Computed values

orthorhombic TiZrCa₂O₆ (Amm2)
functional: HSE
calculated band gap: 4.5 eV

rhombohedral AlBiSc₂O₆ (R3)
functional: r²SCAN
calculated band gap: 2.9 eV

Cs2S (P63/mmc), on the lattice of Cs2Se
functional: GGA-PBEsol
calculated band gap: 2.0 eV

rhombohedral TiMgO₃ (R3̄), with the lattice vectors of MgSiO₃
functional: HSE06+D3(BJ)
calculated band gap: 5.4 eV
experiment: unstrained TiMgO3 (geikielite, R-3): band gap 3.7 eV